[r2SCAN's harmonic phonons] Na₂LiPO₄ (#7): band gap shift due to zero-point motion in a fixed cell, with phonons from r2SCAN = -773 meV, band gap renormalization at 300 K (fixed lattice, r2SCAN phonons) = -995 meV